Calculated properties

OFR2 gives Ti2V3Rh in R-3m a DOS within ~0.2 eV of E$_F$ of 0.586 states/eV per atom.
rMS-RPBEl gives Lu$_3$Sb$_4$Sc in Pm-3m a mean atomic volume of 27.5 Å^3/atom.
PET-MAD-S 1.6+D3(BJ) (machine-learned potential) gives ordered Cd$_{0.25}$Hg$_{0.5}$Zn$_{0.25}$Te in P-4m2 a G$_H$ of 14.71 GPa, a modulus of elasticity (Hill average) of 39.65 GPa, a c$_{11}$ of 66.64 GPa, a c$_{12}$ of 24.55 GPa, a c$_{13}$ of 38.11 GPa and a c$_{33}$ of 56.70 GPa.
PET-OMAD-S (machine-learned potential) gives C$_6$Hf$_5$Ta in C2/m a ΔE$_f$ of -1.00 eV per atom.
MACE-MPA-0 (machine-learned potential) predicts that HfN$_2$VZr in Cm has a G$_H$ of 108.0 GPa, a modulus of elasticity (Hill average) of 278.2 GPa, a Hill-averaged Poisson ratio of 0.289, a v$_L$ (polycrystal) of 6.355 km s⁻¹, a shear sound speed (polycrystalline) of 3.464 km s⁻¹ and a Debye temperature from elastic wave velocities of 490.9 K.
PET-OMAD-S+D3(BJ) (machine-learned potential) predicts that BeMg$_2$Te$_3$ in Cmc2$_1$ has a mean atomic volume of 28.0 Å^3/atom.
DFT (r2SCAN) predicts that KAuSe in P4/nmm has a mass density of 6.738 g/cm^3, a mean nearest-neighbour distance of 2.967 Å, a unit-cell parameter a of 4.485 Å, a unit cell dimension c of 7.719 Å and a mean distance d$_{avg}$ of the 4 nearest atoms from the Au site of 2.805 Å.
r2SCAN+rVV10 predicts that Re2MoSe2Te4 in P3m1 has a DOS within ~0.2 eV of E$_F$ of 0.394 states/eV per atom, a spin polarisation near the Fermi level of 69.57 % and a maximum atom-resolved spin moment of 1.028 μ_B.